DFT results

compound  space group  method  DOS within ~0.4 eV of EF [states/eV per atom]  electron spin polarization in an energy window around EF [%]  maximum local spin moment [μB]
FeGa2PtRh4  P4/mmm  r²SCAN  0.676  9.97  3.360